## c-[C(C)CCHC(CC)CHCH]* → CCHC(CC)CHCHCC* on Ru(0001)
r2SCAN+rVV10//rev-vdW-DF2 results
remark: the same calculation in rev-vdW-DF2 missed its lab check
forward activation barrier from the adsorbed reactant: 1.14 eV

## P63mc ZnO containing 1.2×10²¹ cm⁻³ of Ti_Zn substitutional defects (2.78% of Zn sites), periodic dopants in the neutral charge state, lattice vectors of the r2SCAN-relaxed undoped host, spin-orbit effects omitted
TASK on r2SCAN geometries results
remark: not checked against measurements; dopant states pin the Fermi level, so the carrier count is an estimate
dopant scattering strength for electrons 1.05 eV from the band edge at scattering vector 0.60 Å⁻¹, as rms matrix element times cell volume: 32 eV Å³

## atomic F adsorbed on Al-terminated RuAl(100) precovered with 16.7 F per nm², in-plane cell area 1.07 nm²
rev-vdW-DF2 results
remark: the surface itself rearranges; the search may have missed a lower arrangement of the layer
q$_{Bader}$(ads): -0.90 e
change in surface work function after adsorption: -0.28 eV
highest harmonic vibrational frequency of the adsorbate: 465 cm^-1

## clean TiSi$_{2}$(001) with the C54 structure, HfCl4 adsorbed on a full inhibitor layer of (dimethylamino)trimethylsilane (bound by SiMe3(NMe2) → SiC3H9* + C2H6N*; 1.3 per nm²), A = 1.57 nm² per cell
r2SCAN+rVV10 results
remark: not checked against measurements; it binds more strongly between the inhibitors; the slab has a lower form
adsorption energy for molecular (undissociated) adsorption, negative if favorable: -0.66 eV

## amorphous Ga-Zn oxide (Ga:Zn = 1:5), O atom (bonded to 1 Ga and 2 Zn; 2.95 Å from the defect) at interstitial H (charge -1; as H on metal; nearest metals Zn at 1.6 Å, Zn at 1.8 Å, Zn at 1.9 Å, Zn at 3.3 Å and Zn at 3.4 Å)
r²SCAN results
remark: such values missed their lab check; a learned potential made the glass; usually not the lowest form at this charge
¹⁷O QCC (C_Q): 5.03 MHz
asymmetry parameter η of the electric field gradient tensor: 0.18

## an isolated pair of neutral Zn and Pt atoms, lowest electronic state found, classical scattering by the repulsive part of the potential, Pt striking Zn at rest, by laboratory energy
scalar-relativistic r2SCAN results
remark: not checked against measurements
elastic stopping cross section at 398 eV: 676 eV Å²
elastic stopping cross section at 1195 eV: 1310 eV Å²
elastic stopping cross section at 3984 eV: 2490 eV Å²
elastic stopping cross section at 11952 eV: 4210 eV Å²

## pristine W(110), 1,2-ethanedithiol adsorbed, 1.13 nm² surface unit cell, gas-phase pressure of 10 Pa
transition-state theory on optB88-vdW//r2SCAN+rVV10 results
remark: not checked against measurements
log10(equilibrium coverage) of the molecularly adsorbed species at 250 °C, as a fraction of sites and with reactions neglected: 0.0

## pair of neutral Xe atoms in vacuum, lowest state found, E(AB) − E(A) − E(B)
scalar-relativistic PBE0 results
remark: the same calculation in r2SCAN missed its lab check on noble gases' repulsion below 80 eV
interaction energy at a separation of 2.4 Å: 5.738 eV
interaction energy at a separation of 2.6 Å: 3.251 eV
interaction energy at a separation of 2.8 Å: 1.810 eV
interaction energy at a separation of 3 Å: 0.987 eV
interaction energy at a separation of 3.25 Å: 0.446 eV
interaction energy at a separation of 3.5 Å: 0.191 eV